When Au_4 adsorbed on TMS-functionalized α-cristobalite SiO₂(101) (2.4 O-TMS and 2.4 OH groups per nm²) (not reacted with the substrate) is calculated with HSE06+D3(BJ)//r2SCAN+rVV10 (remark: the same calculation in r2SCAN+rVV10 missed its lab check; may include a change of the surface itself; an atom lies within the surface; the flat form isn't level), the energy of the heaped or upright form less the flat-lying form is 0.05 eV.

We ran r2SCAN+rVV10 on the etch reaction 1/2 La2O3(s) + 3 HCl(g) + pyridine(g) → LaCl3(py)(g) + 1.5 H2O(g) (py = pyridine) of La₂O₃ bulk phase (P-3m1) and found that its overall reaction energy per atom removed is -0.86 eV.

We ran HSE06+rVV10 on r2SCAN+rVV10 geometries on one Pb atom on free-standing single-layer 1H-MoS₂ with a lone substitutional Re on one Mo position (landing site, 81 atoms in the sheet supercell) (remark: the spin state depends on the k-mesh) and found that its highest filled level relative to the vacuum (on the atom's side) is -4.39 eV and its lowest empty level relative to the vacuum (on the atom's side) is -4.02 eV.

We ran HISS on interstitial hydrogen in amorphous indium gallium zinc oxide (In:Ga:Zn = 1:1:2) (structure 3, 162 atoms per cell, E_F = E_C, μ = ½E(H₂)) (remark: a learned potential made the glass; not checked against measurements) and found that its formation energy at the most stable site (charge +1) is -0.62 eV.

When polar o-ZrO₂ with 3.12% of the cations replaced by Be and 1.56% of the O sites left vacant as compensation (+2% biaxially strained (111) film, disorder represented by a single Zr₃₁BeO₆₃ SQS, concerted polarization flip along the tetragonal pathway) is calculated with r2SCAN+rVV10, the volume per cation site (at the transition state) is 34.53 Å³ and the calculated band gap (at the transition state) is 4.34 eV.

We ran r2SCAN+rVV10//rev-vdW-DF2 on CH₂CHNH₂ surface species on a NiAl(100) slab with aluminum termination (remark: the same calculation in rev-vdW-DF2 missed its lab check) and found that its adsorption energy (negative if bound) is -2.82 eV and its formation energy (against CH4(g), NH3(g) and H2(g)) is 0.31 eV.

When interstitial As in zinc-blende GaP (F-43m) is calculated with DD-RSH-CAM (remark: a lower state may be missing; the guest may have taken a host atom's site; this method missed its lab check on levels), the zero phonon line (hole capture at charge -1) is 1.38 eV, the relaxation energy (hole capture at charge -1) is 0.24 eV, the mean phonon energy (hole capture at charge -1) is 29 meV, the lower bound on the Huang Rhys factor (hole capture at charge -1) is 8.6, the classical barrier to nonradiative capture (hole capture at charge -1) is 1.31 eV and the emission peak if radiative (hole capture at charge -1) is 1.13 eV.

When the reaction BH2* → BH* + H* (decomposition of an adsorbed fragment; the group's H moves to a surface Ge atom that is two bonds from its site, and its B atom bonds to a surface Ge atom that is bonded to its site) at the two atoms of one dimer (Ge-BH2 and Ge-H) on otherwise bare Ge(001)-(2×1) strained −3.0% in plane (A = 2.41 nm² per surface cell) is calculated with r2SCAN+rVV10 (remark: not checked against measurements; the surface rearranged as it relaxed), the reaction energy (to the product, at the best site found) is -0.30 eV.

We ran r2SCAN with half a core hole on an O atom (of a hydroxyl; neighbours Zn at 2.06 Å (which has 4 O), In at 2.16 Å (5 O), In at 2.30 Å (6 O); H at 1.019 Å; 1.02 Å from the defect) at interstitial H (charge +1; as a hydroxyl; nearest metals Zn at 2.3 Å, Zn at 2.4 Å, In at 2.6 Å, In at 2.8 Å and In at 2.9 Å) in amorphous In-Zn oxide (In:Zn = 1:3) (1 eV broadening, energy scale calibrated to ZnO's measured peak) (remark: such values missed their lab check; a learned potential made the glass) and found that its onset of the O K-edge absorption (where the cross-section reaches 0.25 Mb) is 533.10 eV, its centroid of the O K-edge absorption (over 528 to 548 eV) is 539.90 eV, its peak energy of the O K-edge absorption (1st of 2 peaks) is 536.0 eV and its peak energy of the O K-edge absorption (2nd of 2 peaks) is 541.0 eV.

When the reaction As-Se + NH3 → As-NH2 + H-Se of one molecule with one As-Se bond in amorphous phase of As₂Se₃ (attack on the As of an AsSe3 unit at one 2.46 Å bond chosen for a low saddle point, leaving Se shared by 2 As with a bridging angle of 91°) is calculated with r2SCAN on r2SCAN+rVV10 geometries (remark: barely checked against measurements; a learned potential made the glass; probably about 0.2 eV too low, to judge by coupled cluster on molecules), the transition-state energy (relative to the free gas and the empty glass) is 0.94 eV and the activation barrier (from the molecule's lowest state beside the bond) is 0.99 eV.

We ran rev-vdW-DF2 on IrF₆* → IrF₅* + F* on Ir(211) already carrying 7.3 × 10¹⁴ NH/cm² (in-plane cell area 1.09 nm²) (remark: this method missed its lab check on clean surfaces' barriers; the layer rearranges into a higher form than its reference, and a lower one may exist) and found that its energy of the transition state relative to the gas-phase reactant is -2.44 eV.

We ran transition-state theory on HSE06-D3(BJ)//r2SCAN+rVV10 with a CCSD(T) cluster correction on the etch step H2O2(g) → H2O (near the surface, with no covalent bond to it) + O (on the site's own Si and its neighbour Si), with the surface's Si-Si parted (the first reaction of H2O2 near the Si-Si back bond of (*Si)(*SiH)SiF2; once the site has reacted with 1 HF) on Si(110) with a monolayer of H (one on each outermost Si atom) (simulation cell of 1.25 nm²) (remark: r2SCAN+rVV10 missed its lab check on barriers; another bond may react more easily) and found that its log10 of the rate of crossing the barrier in s⁻¹ (from the gas at 1 Torr, per free site, 25 °C) is -5.5, its log10 of the rate of crossing the barrier in s⁻¹ (from the gas at 1 Torr, per free site, 250 °C) is -2.4, its log10 of the rate of crossing the barrier in s⁻¹ (from the gas at 1 Torr, per free site, 600 °C) is -0.6, its log10 of the rate constant of crossing the barrier in s⁻¹ (from the adsorbed state, 25 °C) is 0.5, its log10 of the rate constant of crossing the barrier in s⁻¹ (from the adsorbed state, 250 °C) is 5.2 and its log10 of the rate constant of crossing the barrier in s⁻¹ (from the adsorbed state, 600 °C) is 7.7.

We ran HISS + one-dimensional multiphonon theory with HSE06 coupling on a Cr-on-Si substitution in sinoite (disilicon dinitride oxide) (μ_tot(q = 0) = 2 μB, μ_tot(q = -1) = 3 μB) (remark: other routes probably dominate; such values missed their lab check badly, and real capture can be far faster) and found that its direct multiphonon capture cross-section at 300 K (hole capture at charge -1) is 3.2e-22 cm².

We ran DFT-r2SCAN on a Ce-on-Ga substitution in CuAu-I Ga₀.₅Al₀.₅As (atomically ordered alloy) and found that its unpaired electrons (charge +1) is 0.0, its unpaired electrons (charge 0) is 1 and its local moment on the Ce atom (charge 0, in its PAW sphere) is 0.96 μB.

When gaseous Pt(CO)3(PH3) (name: tricarbonyl(phosphine)platinum) is calculated with binary-encounter-Bethe (BEB) theory on G0W0 levels//ωB97X-D3(BJ) (remark: not checked against measurements), the electron-impact ionization rate coefficient (Maxwellian electrons, kT = 2 eV) is 8.4e-16 m³/s, the electron-impact ionization rate coefficient (Maxwellian electrons, kT = 3 eV) is 5.4e-15 m³/s, the electron-impact ionization rate coefficient (Maxwellian electrons, kT = 5 eV) is 3e-14 m³/s and the electron-impact ionization rate coefficient (Maxwellian electrons, kT = 10 eV) is 1.5e-13 m³/s.

When an ordered alloy with Ta on 1 of 8 Ti sites in TiN (Fm-3m) (neutral Ti7TaN8 cell of symmetry Fm-3m, in tension along [100], other stresses relaxed) is calculated with RPBE, the true tensile stress (at 1% tensile strain) is 4.70 GPa, the true tensile stress (at 2.5% tensile strain) is 11.0 GPa, the true tensile stress (at 5% tensile strain) is 19.1 GPa, the true tensile stress (at 7.5% tensile strain) is 24.7 GPa, the true tensile stress (at 10% tensile strain) is 27.5 GPa and the true tensile stress (at 12.5% tensile strain) is 28.2 GPa.